Q: What does AM05 give for Pt3PdSi2Ge2 (#6) (1 + 1 superlattice)?
A: The density of states within about 0.4 eV of the Fermi level is 0.258 states/eV per atom.